DFT results

## amorphous In-Ga-Zn oxide (In:Ga:Zn = 5:1:6), O atom (of those within 4 Å) whose 1s level changes most at an O vacancy (charge 0)
r²SCAN with a full core hole results
remark: such values missed their lab check; a learned potential made the glass; some sites may ionize in a larger cell; some sites include a lasting rearrangement of the glass
O K-edge absorption centroid shift relative to the same atom without the defect, averaged over 15 sites: 0.01 eV
O K-edge absorption centroid shift relative to the same atom without the defect, minimum over 15 sites: -0.40 eV
highest value over 15 sites of the oxygen K-edge X-ray absorption centroid shift, referenced to the same atom without the defect: 0.27 eV
1σ spread in the O K-edge centroid shift across 15 sites: 0.18 eV